Computed values

orthorhombic NaFeF$_{3}$ (sodium iron trifluoride) (space group No. 63), spins ferromagnetic by PBE+U -> total magnetic moment per atom 0.80 μB/atom